At the r²SCAN+rVV10 level, a Pd substitutional on B in hexagonal BN (remark: the spin is unsure) shows a Pd local moment for q = -1 (PAW sphere) of 0.85 μ_B and a Pd local moment for q = -2 (PAW sphere) of 0.46 μ_B.
At the r2SCAN level, Pd on Si's site in α-quartz SiO2 (space group P3221) (remark: the spin is unsure) shows a Pd local moment for q = -1 (PAW sphere) of 0.62 μ_B and a Pd local moment for q = -3 (PAW sphere) of 0.75 μ_B.